Computed values

1. Y3Pt2Si4 [C2/m, no. 12]: r²SCAN imaginary dielectric function ε2 (interband only) at 0.5 eV 66, imaginary dielectric function ε2 (interband only) at 0.75 eV 38, imaginary dielectric function ε2 (interband only) at 1 eV 25, imaginary dielectric function ε2 (interband only) at 1.25 eV 21, imaginary dielectric function ε2 (interband only) at 1.5 eV 19, imaginary dielectric function ε2 (interband only) at 2 eV 13